Calculated properties

| Compound | Space group | Functional | Formation energy [eV/atom] |
|---|---|---|---|
| monoclinic Hg3TeS2 | C2, no. 5 | r2SCAN | -0.21 |